Simulation summary

Calculations on Cr2Zn2Al7 (space group C2/m) with r2SCAN meta-GGA yield a states at the Fermi level of 0.36 per eV per atom.
With r2SCAN+rVV10, we obtain for RbKP3 (space group Fmmm) a formation energy of -0.56 eV per atom.
Calculations on KTi2V3O12 (space group R-3c) with HSE06 hybrid DFT yield a calculated band gap of 3.56 eV.
Calculations on YPtZn2Al (space group Imm2) with r2SCAN meta-GGA yield a mean Bader basin volume (Y) of 15.7 Å³, a mean Bader basin volume (Pt) of 28.8 Å³, a mean Bader basin volume (Zn) of 18.0 Å³ and a mean Bader basin volume (Al) of 10.3 Å³.
With r2SCAN+rVV10, we obtain for La3GeTe2 (space group Immm) a reflectance (450 nm) of 31 %, a reflectance (550 nm) of 32 %, a reflectance (633 nm) of 30 % and a reflectance (650 nm) of 30 %.
Calculations on MgVCoRu (space group F-43m) with r2SCAN meta-GGA yield a colour CIELAB (L*) of 84, a colour CIELAB (a*) of 1, a colour CIELAB (b*) of 0.00 and a colour CIELAB (C*) of 1.
With r2SCAN meta-GGA, we obtain for Pd7Zn (space group I4/mmm) a resistivity times mean free path along worst axis of 12.1 ×10⁻¹⁶ Ω m².
Calculations on Cr3Pd12Au (space group P4/mmm) with r2SCAN meta-GGA yield a nearest neighbours (Cr–Pd) of 2.72 Å, a nearest neighbours (Pd–Pd) of 2.74 Å and a nearest neighbours (Pd–Au) of 2.76 Å.
With HSE06 hybrid DFT, we obtain for PtInBi (space group F-43m) a calculated band gap of 0.00 eV.
Calculations on AcAlNpO6 (space group P312) with r2SCAN+U yield a nearest neighbours (Al–O) of 1.93 Å, a nearest neighbours (Np–O) of 2.06 Å and a nearest neighbours (Ac–O) of 2.54 Å.
With r2SCAN meta-GGA, we obtain for AgScSe2 (space group Cm) an energy above hull of 52 meV/atom, a cohesive energy of 4.22 eV/atom and a density of 5.87 g/cm³. In the lab, AgScSe2 (orthorhombic, AgErSe2 type, P212121) shows a density of 5.33 g/cm³ (X-ray density).
With r2SCAN meta-GGA, we obtain for RhAs2O6 (space group C2/m) a mean Bader basin volume (Rh) of 14.2 Å³, a mean Bader basin volume (As) of 5.9 Å³ and a mean Bader basin volume (O) of 11.1 Å³.
With r2SCAN meta-GGA, we obtain for Ba2ZnO2F2 (space group I4/mmm) a hole mass (in the ab plane) of 0.49 m_e.
With r2SCAN+U, we obtain for NaFe(PO4)F (space group Pbcn) an electron density of states mass of 28 m_e, an effective density of conduction states at 300 K of 3.8e+21 per cm³, a distance to the next conduction band of its spin of 0.00 eV, a hole mass of 33 m_e, a hole density of states mass of 17 m_e and an effective density of valence states at 300 K of 1.8e+21 per cm³.
Calculations on ScTaPt2Sn2 (space group Pmn2_1) with r2SCAN meta-GGA yield a quadrupole coupling size (Ta) of 336 MHz and a highest NQR line (Ta) of 68.3 MHz.
With r2SCAN meta-GGA, we obtain for Fe8Co2Ge (space group C2/m) an elastic constant (C11) of 232 GPa, an elastic constant (C12) of 132 GPa, an elastic constant (C13) of 143 GPa, an elastic constant (C22) of 224 GPa, an elastic constant (C23) of 141 GPa and an elastic constant (C33) of 239 GPa.
Calculations on La2Ni4GeSi3 (space group P-4m2) with r2SCAN meta-GGA yield an elastic constant (C11) of 224 GPa, an elastic constant (C12) of 59.0 GPa, an elastic constant (C13) of 103 GPa, an elastic constant (C33) of 178 GPa, an elastic constant (C44) of 80.9 GPa and an elastic constant (C66) of 40.9 GPa.
With r2SCAN meta-GGA, we obtain for Y5Mg4Hf (space group P4/mmm) a states at Fermi level with spin-orbit coupling of 0.84 per eV per atom and a cohesive energy with spin-orbit coupling of 3.36 eV/atom.
Calculations on MgHfPd2Sb2 (space group I-42d) with r2SCAN meta-GGA yield a bulk over shear modulus of 2.29, a longitudinal sound speed of 4.47 km/s, a transverse sound speed of 2.35 km/s, a mean sound speed of 2.63 km/s, a Debye temperature of 283 K and a minimum lattice thermal conductivity of 0.67 W/(m K).
With r2SCAN+rVV10, we obtain for C21H16FN (space group P-1) an electron mass (at 18° from [101]) of 4.7 m_e, an electron mass (at 24° from the normal to the bc plane) of 9.1 m_e and an electron mass (at 17° from b) of 16 m_e.
With r2SCAN+U, we obtain for MnRhTaO6 (space group P42nm) an electron density of states mass of 1.6 m_e, an effective density of conduction states at 300 K of 4.8e+19 per cm³, a distance to the next conduction band of its spin of 0.07 eV, a hole mass of 5.2 m_e, a hole density of states mass of 11 m_e and an effective density of valence states at 300 K of 8.9e+20 per cm³.
Calculations on PbMn5Cl12 (space group C2/m) with r2SCAN+U+rVV10 yield an electron mass within layers of 1.4 m_e, an electron density of states mass of 3.8 m_e, an effective density of conduction states at 300 K of 1.9e+20 per cm³, a distance to the next conduction band of its spin of 0.00 eV, a distance to the conduction bottom of the other spin of 0.28 eV and a hole mass of 7.1 m_e.
Calculations on Hf4GaGe (space group I422) with r2SCAN meta-GGA yield a plasma frequency of 3.50 eV, a rms Fermi velocity of 3.93 ×10⁵ m/s, a resistivity times mean free path of 16.9 ×10⁻¹⁶ Ω m², a lowest plasma frequency of 3.04 eV, a highest plasma frequency of 4.27 eV and a resistivity times mean free path along best axis of 11.2 ×10⁻¹⁶ Ω m².
Calculations on BaCeCuTeSe2 (space group Cmcm) with r2SCAN+rVV10 yield a magnetic moment of 0.00 μB per atom.